At the PBEsol level, Pt2GaSb (Pmn21) (+2.4% biaxial strain in the (001) plane, other dimensions held) shows a calculated electronic band gap of 0.00 eV.
According to PBEsol, Ga8SnGeO16 (P-1, triclinic) ((010) biaxial strain, ε = -3%) (remark: doubtful) has a directionally averaged hole effective mass (harmonic mean) of 3.047 mₑ.